Computed values

free-standing ZrO2 slab (parent phase: tetragonal P42/nmc, orientation: (001), cation layers: 6), hkl in the 3.6 × 3.6 × 5.2 Å cell setting, 1 NH3/26 Å² adsorbed on each face | PBEsol on r2SCAN+rVV10 geometries (remark: not checked against measurements; the film left that phase as it relaxed, and what it became depends on the search) | excess energy per surface area (mean of both faces, relative to the crystal and free NH3 at 0 K): 0.505 J/m² | energy relative to the bulk monoclinic (P21/c) phase and free NH3 at 0 K: 214.4 meV per cation